Crystal & System & Theory & Average O–B bond length over 2 bonds to the defect O [Å] \\
\hline
hexagonal boron nitride & O–vacancy defect pair ($\mathrm{O_{N}}$–$\mathrm{V_{B}}$), experimental lattice parameters, q = -1, point group C_2v & HSE & 1.366 \\